According to RPBE + defect scattering theory, Rh on a lattice site (Rh<sub>Ru</sub>) in elemental ruthenium (Ru) [P6<sub>3</sub>/mmc] has an orientationally averaged specific residual resistivity (dilute limit) of 0.502 μΩ cm per at.%.
At the transition-state theory on HSE06-D3(BJ)//r2SCAN+rVV10 level, HfCl4 adsorbed on a full inhibitor layer of butylphosphonic acid (bound by BuPO3H2 + OH* → PC4H10O3* + H2O; 3.4 per nm²), less one molecule per cell, on amorphous TiO<sub>2</sub> film surface with an areal OH density of 4.1/nm² (1.46 nm² cell, gas at 10 Pa) (remark: not checked against measurements; a better pose may have been missed; one patch of a glass that a learned potential made; the reference layer relaxed to a lower form; with estimated vibrations) shows a log10 of the equilibrium fractional coverage by the intact molecule at 250 °C, ignoring reactions of -0.1.
At the B2GP-PLYP-D3(BJ)//ωB97X-D3(BJ) level, the gas-phase dissociative ionization e⁻ + SiBr(NMe2)2 → Si(NMe2)2⁺ + Br + 2 e⁻ (remark: not checked against measurements) shows a thermochemical threshold E<sub>th</sub>(0 K) of 9.62 eV.
According to binary-encounter-Bethe (BEB) theory on Hartree-Fock orbitals with an ωB97M-V threshold, gaseous Ni(CO)2(SMe2) (name: dicarbonyl(dimethyl sulfide)nickel) (remark: not checked against measurements; its ionization threshold is unsure; Hartree-Fock's electronic state may differ from DFT's) has an ionization rate constant K<sub>iz</sub> for Maxwellian electrons at T<sub>e</sub> = 2 eV of 4.3e-16 m³/s, an ionization rate constant K<sub>iz</sub> for Maxwellian electrons at T<sub>e</sub> = 3 eV of 2.8e-15 m³/s, an ionization rate constant K<sub>iz</sub> for Maxwellian electrons at T<sub>e</sub> = 5 eV of 1.7e-14 m³/s and an ionization rate constant K<sub>iz</sub> for Maxwellian electrons at T<sub>e</sub> = 10 eV of 9.4e-14 m³/s.